DFT results

r2SCAN+rVV10 gives NiAuCuAl (F-43m) (remark: doubtful: it includes the strain energy of another functional's geometry) a formation energy of -0.2 eV per atom. optB88-vdW gives ReSSe (P-3m1) a formation energy of -0.2 eV per atom. PET-OMAD-S (machine-learned potential) predicts that HgPbS2 (P-6m2) (remark: doubtful: it includes the strain energy of another functional's geometry) has a formation energy of -0.1 eV per atom. In experiments on FeS2 (Pnnm), the formation enthalpy is -169.45 kJ/mol, or -0.58541 eV/atom (marcasite, 298.15 K). GGA-PBEsol predicts that marcasite FeS2 (Pnnm) has a formation energy of -0.7 eV per atom. GGA-PBE predicts that Cr4Zr2Si5 (Ibam) has a formation energy of -0.5 eV per atom. GGA-PBE predicts that Hf3ZrC3O (Pmmm) has a formation energy of -1.4 eV per atom. GGA-PBE gives MgBi2O5 (Cmcm) (remark: doubtful: it includes the strain energy of another functional's geometry) a formation energy of -1.3 eV per atom. r²SCAN predicts that TiSiO4 (P63mc) (remark: doubtful: it includes the strain energy of another functional's geometry) has a formation energy of -3.1 eV per atom.